Calculated properties

At the r²SCAN+rVV10 level, triclinic Ga$_{7}$Te$_{8}$Cl$_{5}$ in P1 shows a shear modulus of 7 GPa and a modulus of elasticity in tension of 19 GPa.

Measurements on LaRhO3 (Pnma) find a band gap of 1.35 eV. According to DFT-HSE06, LaRhO3 in R-3c (no spin) has a theoretical band gap E$_{g}$ of 2.25 eV.

At the r²SCAN+U level, tetragonal CrFe$_{3}$Li$_{4}$O$_{8}$ in P$\bar{4}$m2 shows a bulk elastic modulus of 144 GPa.

According to DFT-r2SCAN, triclinic Nd$_{8}$PoO$_{31}$As$_{7}$F in P1 has an average volume per atom of 13.6 Å³/atom.

According to r²SCAN+rVV10, cubic LaCa$_{3}$AsSe$_{3}$ in I$\bar{4}$3m has a calculated density of 4.40 g/cm3, an energy above the lowest-energy combination of other phases of 35 meV atom⁻¹ and a crystal binding energy relative to isolated atoms of 4.93 eV per atom.

At the DFT-r2SCAN level, the (320) surface of cubic BiP$_{7}$ in P2$_{1}$3 (remark: perhaps lowered by a distortion) shows a surface energy σ of 0.26 J/m².

According to r²SCAN+rVV10, the (211) surface of SrSiAs2 in I-42d has a surface energy σ of 0.83 J/m².

According to DFT-HSE06, cubic Ba$_{2}$Cs$_{2}$Te$_{3}$ in I2$_{1}$3 has a theoretical band gap E$_{g}$ of 2.78 eV.